Computed values

1. Ge₃Pb₃C₂ (#160): MACE-MPA-0 (machine-learned potential) lowest zone-center optical phonon frequency (negative if imaginary) 20.36 cm-1
2. HgGaSTe (#164): rVV10 lowest zone-center optical phonon frequency (negative if imaginary) 11.54 cm-1
3. Cu3Au-type Mn₃Ge: r2SCAN meta-GGA lowest zone-center optical phonon frequency (negative if imaginary) 182.5 cm-1
4. MgCa₂F₆ (#162), -3% uniaxial strain along [0001]: GGA-PBEsol lowest zone-center optical phonon frequency (negative if imaginary) -74.81 cm-1, mean high-frequency relative permittivity 2.198, directionally averaged long-wavelength refractive index 1.483, optical anisotropy Δn (ne − no) -0.049